First-principles data

1. vacuum-separated HfO₂ (011) slab containing 8 cation planes and constructed from the nonpolar orthorhombic structure (space group Pbcn), hkl in the 4.9 × 5.7 × 5.2 Å cell setting, 2 H₂O/38 Å² adsorbed on each face: r2SCAN+rVV10 (remark: not checked against measurements) excess energy over the bulk monoclinic (P21/c) polymorph and free H₂O molecules at 0 K 264.5 meV per cation, energy of the parent bulk crystal relative to the bulk monoclinic (P21/c) phase 120.4 meV per cation